Calculated properties

a-In–Ga–Zn–O with cation ratio In:Ga:Zn = 4:1:1, O atom (bonded to 3 In and 1 Zn; 2.62 Å from the defect) at an O vacancy (charge 0; the missing O was bonded to 3 In and 1 Zn; nearest metals Zn at 1.9 Å, In at 2.0 Å, In at 2.1 Å, In at 2.3 Å and In at 3.7 Å) | r2SCAN (remark: not checked against measurements; a learned potential made the glass; it may ionize in a larger cell; with the core hole its sign may differ) | O 1s BE shift (initial state only) vs. mean O BE of the defect-free film 0.13 eV | O 1s binding energy shift in the initial-state approximation, relative to the same atom without the defect 0.31 eV
amorphous InGaZnO4 of low density (5.53 g/cm³), O atom (bonded to 2 In, 1 Ga and 1 Zn; 3.20 Å from the defect) at an O vacancy (charge 0; the missing O was bonded to 1 In, 2 Ga and 1 Zn; nearest metals Zn at 1.5 Å, Ga at 1.7 Å, Ga at 2.3 Å, In at 2.4 Å and Ga at 3.7 Å) | r2SCAN (remark: not checked against measurements; a learned potential made the glass; with the core hole its sign may differ) | O 1s BE shift (initial state only) vs. mean O BE of the defect-free film 0.37 eV | O 1s binding energy shift in the initial-state approximation, relative to the same atom without the defect -0.11 eV
a-In–Ga–Zn–O with cation ratio In:Ga:Zn = 2:1:3, O atom (bonded to 1 In, 1 Ga and 1 Zn; 2.55 Å from the defect) at an O vacancy (charge 0; the missing O was bonded to 1 In, 2 Ga and 1 Zn; nearest metals Ga at 1.5 Å, In at 1.9 Å, Zn at 2.0 Å, Ga at 2.4 Å and In at 3.2 Å) | r2SCAN (remark: not checked against measurements; a learned potential made the glass; with the core hole its sign may differ) | O 1s BE shift (initial state only) vs. mean O BE of the defect-free film -0.12 eV | O 1s binding energy shift in the initial-state approximation, relative to the same atom without the defect 0.12 eV
a-In–Ga–Zn–O with cation ratio In:Ga:Zn = 1:3:2, O atom (bonded to 1 Ga and 3 Zn; to 1 Ga and 2 Zn without the defect; 3.11 Å from the defect) at interstitial H (charge -1; as a hydroxyl; nearest metals Ga at 2.3 Å, Zn at 2.6 Å, Ga at 2.7 Å, Zn at 2.9 Å and Zn at 3.3 Å) | r2SCAN (remark: not checked against measurements; a learned potential made the glass; metals trap two of the electrons, and in HSE06 such forms are almost never as stable as charge +1; without the cell's charged background, about 0.2 eV higher per unit of positive charge; with the core hole its sign may differ) | O 1s BE shift (initial state only) vs. mean O BE of the defect-free film 0.57 eV | O 1s binding energy shift in the initial-state approximation, relative to the same atom without the defect 0.29 eV
amorphous In-Ga-Zn oxide (In:Ga:Zn = 1:2:1), O atom (bonded to 1 In, 2 Ga and 1 Zn; 3.10 Å from the defect) at an O vacancy holding one H (charge +1; as H on metal; the missing O was bonded to 1 In, 2 Ga and 1 Zn; nearest metals Ga at 1.8 Å, In at 2.0 Å, Ga at 2.5 Å, Zn at 2.6 Å and Ga at 3.7 Å) | r2SCAN (remark: not checked against measurements; a learned potential made the glass; without the cell's charged background, about 0.2 eV higher per unit of positive charge; with the core hole its sign may differ) | O 1s BE shift (initial state only) vs. mean O BE of the defect-free film 0.28 eV | O 1s binding energy shift in the initial-state approximation, relative to the same atom without the defect 0.06 eV
a-In–Ga–Zn–O with cation ratio In:Ga:Zn = 1:1:2, O atom (neighbours Ga at 1.91 Å (which has 5 O), Zn at 2.08 Å (4 O), Zn at 2.09 Å (4 O), In at 2.21 Å (6 O); 2.25 Å from the defect) at an O vacancy (charge +2; the missing O was bonded to 1 In, 1 Ga and 2 Zn; nearest metals Zn at 1.7 Å, In at 2.3 Å, Ga at 2.5 Å, Zn at 3.1 Å and Zn at 3.3 Å) | r2SCAN (remark: not checked against measurements; a learned potential made the glass; includes a lasting rearrangement of the glass; without the cell's charged background, about 0.2 eV higher per unit of positive charge; with the core hole its sign may differ) | O 1s BE shift (initial state only) vs. mean O BE of the defect-free film 0.35 eV | O 1s binding energy shift in the initial-state approximation, relative to the same atom without the defect 0.92 eV
amorphous gallium-zinc oxide (1:5 Ga:Zn), O atom (bonded to 2 Ga and 2 Zn; 3.12 Å from the defect) at an O vacancy (charge 0; the missing O was bonded to 4 Zn; nearest metals Zn at 1.6 Å, Zn at 1.7 Å, Zn at 1.7 Å, Zn at 1.9 Å and Zn at 3.7 Å) | r2SCAN (remark: not checked against measurements; a learned potential made the glass; with the core hole its sign may differ) | O 1s BE shift (initial state only) vs. mean O BE of the defect-free film 0.67 eV | O 1s binding energy shift in the initial-state approximation, relative to the same atom without the defect -0.05 eV
amorphous indium-gallium oxide (3:1 In:Ga), O atom (bonded to 3 In; 3.13 Å from the defect) at an O vacancy holding one H (charge +1; as H on metal; the missing O was bonded to 2 In and 2 Ga; nearest metals Ga at 2.0 Å, In at 2.1 Å, Ga at 2.3 Å, In at 2.7 Å and Ga at 3.3 Å) | r2SCAN (remark: not checked against measurements; a learned potential made the glass; without the cell's charged background, about 0.2 eV higher per unit of positive charge; with the core hole its sign may differ) | O 1s BE shift (initial state only) vs. mean O BE of the defect-free film -0.09 eV | O 1s binding energy shift in the initial-state approximation, relative to the same atom without the defect -0.01 eV
a-In–Ga–Zn–O with cation ratio In:Ga:Zn = 5:1:3, O atom (bonded to 2 In and 2 Zn; 2.62 Å from the defect) at interstitial H (charge -1; as H on metal; nearest metals In at 1.8 Å, Zn at 1.9 Å, In at 2.3 Å, Ga at 2.5 Å and Zn at 3.4 Å) | r2SCAN (remark: not checked against measurements; a learned potential made the glass; usually not the lowest form at this charge; without the cell's charged background, about 0.2 eV higher per unit of positive charge; with the core hole its sign may differ) | O 1s BE shift (initial state only) vs. mean O BE of the defect-free film -0.17 eV | O 1s binding energy shift in the initial-state approximation, relative to the same atom without the defect -0.20 eV
amorphous In-Ga-Zn oxide (In:Ga:Zn = 2:1:1), O atom (bonded to 2 In, 1 Ga and 1 Zn; 3.87 Å from the defect) at an O vacancy holding one H (charge -1; as H on metal; the missing O was bonded to 2 In and 1 Ga; nearest metals Ga at 1.5 Å, In at 1.7 Å, In at 2.3 Å, Ga at 3.8 Å and In at 3.9 Å) | r2SCAN (remark: not checked against measurements; a learned potential made the glass; metals trap two of the electrons, and in HSE06 such forms are almost never as stable as charge +1; without the cell's charged background, about 0.2 eV higher per unit of positive charge; with the core hole its sign may differ) | O 1s BE shift (initial state only) vs. mean O BE of the defect-free film 0.10 eV | O 1s binding energy shift in the initial-state approximation, relative to the same atom without the defect 0.08 eV
a-In–Ga–Zn–O with cation ratio In:Ga:Zn = 5:1:6, O atom (bonded to 1 In and 2 Zn; 3.60 Å from the defect) at interstitial H (charge -1; as a hydroxyl; nearest metals Zn at 2.1 Å, In at 2.4 Å, Zn at 2.5 Å, Zn at 2.6 Å and Zn at 2.9 Å) | r2SCAN (remark: not checked against measurements; a learned potential made the glass; the structure isn't a minimum in HSE06; it may ionize in a larger cell; metals trap two of the electrons, and in HSE06 such forms are almost never as stable as charge +1; includes a lasting rearrangement of the glass; without the cell's charged background, about 0.2 eV higher per unit of positive charge; with the core hole its sign may differ) | O 1s BE shift (initial state only) vs. mean O BE of the defect-free film -0.23 eV | O 1s binding energy shift in the initial-state approximation, relative to the same atom without the defect -0.10 eV
a-In–Ga–Zn–O with cation ratio In:Ga:Zn = 1:3:6, O atom (bonded to 1 In, 1 Ga and 1 Zn; 3.13 Å from the defect) at an O vacancy holding one H (charge -1; as H on metal; the missing O was bonded to 1 In, 1 Ga and 1 Zn; nearest metals Ga at 2.1 Å, Zn at 2.3 Å, Zn at 3.1 Å, In at 3.4 Å and Zn at 3.5 Å) | r2SCAN (remark: not checked against measurements; a learned potential made the glass; it may ionize in a larger cell; metals trap two of the electrons, and in HSE06 such forms are almost never as stable as charge +1; without the cell's charged background, about 0.2 eV higher per unit of positive charge; with the core hole its sign may differ) | O 1s BE shift (initial state only) vs. mean O BE of the defect-free film -0.73 eV | O 1s binding energy shift in the initial-state approximation, relative to the same atom without the defect -0.06 eV
a-In–Ga–Zn–O with cation ratio In:Ga:Zn = 3:1:2, O atom (bonded to 1 In and 3 Zn; 2.90 Å from the defect) at interstitial H (charge -1; as H on metal; nearest metals In at 1.8 Å, Ga at 2.2 Å, Zn at 2.3 Å, In at 3.1 Å and In at 3.3 Å) | r2SCAN (remark: not checked against measurements; a learned potential made the glass; usually not the lowest form at this charge; without the cell's charged background, about 0.2 eV higher per unit of positive charge; with the core hole its sign may differ) | O 1s BE shift (initial state only) vs. mean O BE of the defect-free film 0.00 eV | O 1s binding energy shift in the initial-state approximation, relative to the same atom without the defect -0.12 eV
amorphous In-Ga-Zn oxide (In:Ga:Zn = 4:2:3), O atom (bonded to 2 In and 2 Ga; to 2 In, 2 Ga and 1 Zn without the defect; 3.65 Å from the defect) at interstitial H (charge +1; as a hydroxyl; nearest metals Zn at 2.4 Å, Zn at 2.5 Å, Ga at 2.6 Å, In at 2.7 Å and In at 2.8 Å) | r2SCAN (remark: not checked against measurements; a learned potential made the glass; without the cell's charged background, about 0.2 eV higher per unit of positive charge; with the core hole its sign may differ) | O 1s BE shift (initial state only) vs. mean O BE of the defect-free film -0.17 eV | O 1s binding energy shift in the initial-state approximation, relative to the same atom without the defect 0.04 eV
amorphous In-Ga oxide (In:Ga = 2:1), O atom (bonded to 2 In and 2 Ga; to 3 In and 1 Ga without the defect; 2.69 Å from the defect) at interstitial H (charge +1; as a hydroxyl; nearest metals Ga at 2.3 Å, Ga at 2.5 Å, In at 2.7 Å, In at 3.1 Å and In at 3.3 Å) | r2SCAN (remark: not checked against measurements; a learned potential made the glass; includes a lasting rearrangement of the glass; without the cell's charged background, about 0.2 eV higher per unit of positive charge; with the core hole its sign may differ) | O 1s BE shift (initial state only) vs. mean O BE of the defect-free film 0.55 eV | O 1s binding energy shift in the initial-state approximation, relative to the same atom without the defect 0.64 eV
a-In–Ga–Zn–O with cation ratio In:Ga:Zn = 1:1:4, O atom (bonded to 1 In and 3 Zn; 3.00 Å from the defect) at interstitial H (charge -1; as H on metal; nearest metals Zn at 1.7 Å, In at 1.8 Å, Zn at 2.6 Å, Ga at 3.2 Å and Zn at 3.2 Å) | r2SCAN (remark: not checked against measurements; a learned potential made the glass; usually not the lowest form at this charge; without the cell's charged background, about 0.2 eV higher per unit of positive charge; with the core hole its sign may differ) | O 1s BE shift (initial state only) vs. mean O BE of the defect-free film -0.23 eV | O 1s binding energy shift in the initial-state approximation, relative to the same atom without the defect 0.16 eV
amorphous indium-gallium oxide (1:2 In:Ga), O atom (bonded to 1 In and 3 Ga; 3.86 Å from the defect) at an O vacancy holding two H (charge +2; as one H on metal and a hydroxyl; the missing O was bonded to 1 In and 2 Ga; nearest metals Ga at 1.8 Å, In at 2.1 Å, Ga at 2.2 Å, In at 3.3 Å and Ga at 3.6 Å) | r2SCAN (remark: not checked against measurements; a learned potential made the glass; the structure isn't a minimum in HSE06; without the cell's charged background, about 0.2 eV higher per unit of positive charge; with the core hole its sign may differ) | O 1s BE shift (initial state only) vs. mean O BE of the defect-free film -0.11 eV | O 1s binding energy shift in the initial-state approximation, relative to the same atom without the defect 0.03 eV
a-In–Ga–Zn–O with cation ratio In:Ga:Zn = 3:1:1, O atom (bonded to 3 In; 2.62 Å from the defect) at interstitial H (charge -1; as H on metal; nearest metals In at 1.7 Å, In at 2.1 Å, In at 3.1 Å, In at 3.5 Å and Ga at 4.0 Å) | r2SCAN (remark: not checked against measurements; a learned potential made the glass; usually not the lowest form at this charge; includes a lasting rearrangement of the glass; without the cell's charged background, about 0.2 eV higher per unit of positive charge; with the core hole its sign may differ) | O 1s BE shift (initial state only) vs. mean O BE of the defect-free film 0.32 eV | O 1s binding energy shift in the initial-state approximation, relative to the same atom without the defect 0.17 eV
amorphous indium-zinc oxide (1:1 In:Zn), O atom (bonded to 2 In and 2 Zn; 2.62 Å from the defect) at an O vacancy (charge +2; the missing O was bonded to 2 In and 2 Zn; nearest metals Zn at 2.3 Å, In at 2.5 Å, In at 2.7 Å, Zn at 3.1 Å and Zn at 3.2 Å) | r2SCAN (remark: not checked against measurements; a learned potential made the glass; without the cell's charged background, about 0.2 eV higher per unit of positive charge; with the core hole its sign may differ) | O 1s BE shift (initial state only) vs. mean O BE of the defect-free film 0.20 eV | O 1s binding energy shift in the initial-state approximation, relative to the same atom without the defect 0.31 eV
amorphous In-Ga-Zn oxide (In:Ga:Zn = 10:1:1), O atom (bonded to 2 In and 1 Ga; 2.21 Å from the defect) at interstitial H (charge +1; as a hydroxyl; nearest metals In at 2.6 Å, In at 2.6 Å, Ga at 2.7 Å, In at 3.1 Å and Zn at 3.2 Å) | r2SCAN (remark: not checked against measurements; a learned potential made the glass; without the cell's charged background, about 0.2 eV higher per unit of positive charge; with the core hole its sign may differ) | O 1s BE shift (initial state only) vs. mean O BE of the defect-free film 0.09 eV | O 1s binding energy shift in the initial-state approximation, relative to the same atom without the defect 0.20 eV
a-In–Ga–Zn–O with cation ratio In:Ga:Zn = 1:4:1, O atom (neighbours Ga at 1.86 Å (which has 4 O), Ga at 1.88 Å (4 O), Zn at 1.99 Å (3 O); 2.93 Å from the defect) at an O vacancy holding one H (charge +1; as H on metal; the missing O was bonded to 1 In and 2 Ga; nearest metals Zn at 2.0 Å, In at 2.3 Å, Ga at 2.7 Å, Ga at 3.1 Å and Ga at 3.4 Å) | r2SCAN (remark: not checked against measurements; a learned potential made the glass; includes a lasting rearrangement of the glass; without the cell's charged background, about 0.2 eV higher per unit of positive charge; with the core hole its sign may differ) | O 1s BE shift (initial state only) vs. mean O BE of the defect-free film 0.35 eV | O 1s binding energy shift in the initial-state approximation, relative to the same atom without the defect 0.66 eV
amorphous indium-zinc oxide (1:3 In:Zn), O atom (bonded to 2 In and 2 Zn; 3.40 Å from the defect) at an O vacancy (charge 0; the missing O was bonded to 1 In and 3 Zn; nearest metals Zn at 1.4 Å, Zn at 1.8 Å, In at 2.0 Å, Zn at 2.5 Å and Zn at 3.1 Å) | r2SCAN (remark: not checked against measurements; a learned potential made the glass; the structure isn't a minimum in HSE06; with the core hole its sign may differ) | O 1s BE shift (initial state only) vs. mean O BE of the defect-free film 0.13 eV | O 1s binding energy shift in the initial-state approximation, relative to the same atom without the defect -0.03 eV
amorphous In-Ga oxide (In:Ga = 1:5), O atom (bonded to 1 In and 2 Ga; 3.35 Å from the defect) at an O vacancy holding one H (charge +1; as H on metal; the missing O was bonded to 1 In and 2 Ga; nearest metals Ga at 1.8 Å, In at 2.2 Å, Ga at 2.3 Å, Ga at 3.4 Å and Ga at 3.7 Å) | r2SCAN (remark: not checked against measurements; a learned potential made the glass; without the cell's charged background, about 0.2 eV higher per unit of positive charge; with the core hole its sign may differ) | O 1s BE shift (initial state only) vs. mean O BE of the defect-free film 0.86 eV | O 1s binding energy shift in the initial-state approximation, relative to the same atom without the defect 0.26 eV
amorphous indium-gallium oxide (1:1 In:Ga), O atom (bonded to 2 In and 2 Ga; 3.50 Å from the defect) at interstitial H (charge -1; as a hydroxyl; nearest metals Ga at 2.5 Å, Ga at 2.5 Å, Ga at 2.5 Å, In at 2.5 Å and Ga at 3.1 Å) | r2SCAN (remark: not checked against measurements; a learned potential made the glass; metals trap two of the electrons, and in HSE06 such forms are almost never as stable as charge +1; includes a lasting rearrangement of the glass; without the cell's charged background, about 0.2 eV higher per unit of positive charge; with the core hole its sign may differ) | O 1s BE shift (initial state only) vs. mean O BE of the defect-free film -0.39 eV | O 1s binding energy shift in the initial-state approximation, relative to the same atom without the defect -0.12 eV